- Al6Re (Cmcm), Al–vacancy pair on the Re sublattice: DFT (PBEsol) (remark: the same calculation in r2SCAN missed its lab check on diffusion in compounds) effective formation energy (stoichiometric crystal at 300 °C) 2.32 eV
- rutile stannic oxide, tin-site iron (Fe_{Sn}), charge 0, spin 2, about D2h symmetry, nucleus: Sn with 6 O at 2.05 to 2.11 Å, 3.16 Å from the atom with the most spin, mean of 2 alike: r2SCAN on HSE06 geometries net spin on the atom (in its Voronoi cell) 0.007 electrons
- α-quartz SiO2(0001) with 9.7 geminal silanols per nm², N atom (in C12H31N4W; bonded to H, 2 C and W; donating an H bond to O) of reacted W(NtBu)2(NMe2)2 (turned into C12H31N4W (with H from the slab, on O)), coverage 0.70 per nm²: r2SCAN ΔSCF on r2SCAN+rVV10 geometries (remark: its lab check passed, but had no case like this; other products may be lower) core-level N 1s binding energy (from the vacuum level of the adsorbate-free surface, calibrated to one measured line) 405.18 eV
- silicon carbide (P63mc), 4H phase, strain applied normal to the (0001) plane with in-plane lattice vectors fixed: DFT (r2SCAN) volume change (at 16.5% tensile strain) 16.5 %, volume change (at 18% tensile strain) 18.0 %
- hafnia (P21/c), baddeleyite-type, a < b < c setting, β = 100°, hydrostatic tensile loading: RPBE hydrostatic tensile stress (at 0.8% mean linear strain) 4.22 GPa, hydrostatic tensile stress (at 1.4% mean linear strain) 6.70 GPa, hydrostatic tensile stress (at 1.7% mean linear strain) 7.49 GPa, hydrostatic tensile stress (at 2% mean linear strain) 7.26 GPa
- wurtzite AlN with Be on 16.7% of the cation sites and Sn on 16.7% of the cation sites, stress-free, one quasi-random Al32Be8Sn8N48 cell, single domain: hybrid DFT (HSE06) (remark: not checked against measurements) elastic constant C11 359 GPa, elastic constant C12 127 GPa, elastic constant C13 105 GPa, elastic constant C33 343 GPa, elastic constant C44 106 GPa
- gas-phase ligand-exchange intermediate (reactants WCl5 + AlH3, products WHCl4 + AlH2Cl), doublet, with both the old and the new bonds, off the path: ωB97X-V W-Cl distance (bond that the reaction breaks) 2.54 Å, W-Cl Mayer bond order (bond that the reaction breaks) 0.51, Al-H distance (bond that the reaction breaks) 1.78 Å, Al-H Mayer bond order (bond that the reaction breaks) 0.36, W-H distance (bond that the reaction forms) 1.85 Å, W-H Mayer bond order (bond that the reaction forms) 0.54
- zincblende indium(III) phosphide, indium-site hafnium (Hf_{In}), growth conditions chosen to minimise the dopant's formation energy, chemical potentials of -2.2 eV (Hf) and 0 eV (In) referenced to the elements: r2SCAN+rVV10 with HSE06 band edges (remark: not checked against measurements) formation energy with Fermi level at valence band top (charge +1) 0.89 eV, formation energy with Fermi level in mid gap 1.60 eV
- the second transition state in the aqueous oxidation of the Si-Sn bond of SiH3-SnH3 (a cluster model of SiGeSn) by HO2⁻, 3 further explicit waters, etchant at 1 mol/L, multistep oxidation; at this point: Sn-O forms, Si-Sn breaks, O-O breaks and H transfer: B3LYP-D4/C-PCM Si-Sn distance (bond to the leaving group) 2.717 Å, magnitude of the imaginary frequency 425 cm-1
- rutile TiO2 supercell (8 formula units) with 1 Zr substituting for Ti, (001) epilayer, in-plane biaxial strain 0%, space group C2/m, rutile prototype axes a ≤ b, monodomain, strain clamped, T = 0 K: DFT (PBEsol) (remark: the same calculation in r2SCAN+rVV10 missed its lab check; undoped rutile TiO2 comes out much too soft) lowest principal static permittivity 148, middle principal static permittivity 226, highest principal static permittivity 329
- diamond cubic silicon, lattice vacancy (V_{Si}), most stable configuration of each charge state: DD-r2SCAN (remark: the spin is unsure) transition level above valence band (+1/0) 0.18 eV, pressure coefficient of the transition level's height above the valence band (+1/0) -84 meV/GPa, pressure coefficient of the transition level's depth below the conduction band (+1/0) 67 meV/GPa
- amorphous MoO3 with 4.1 OH per nm² (a model of molybdenum's native oxide), HfCl4 adsorbed on a full inhibitor layer of aniline (bound by aniline + OH* → C6H6N* + H2O; 2.7 per nm²), less one molecule per cell,, 1.46 nm² cell, gas at 10 Pa: transition-state theory on rev-vdW-DF2//r2SCAN+rVV10 (remark: not checked against measurements; one patch of a glass that a learned potential made; with estimated vibrations) log10 of the equilibrium fractional coverage by the intact molecule, ignoring reactions (250 °C) -2.7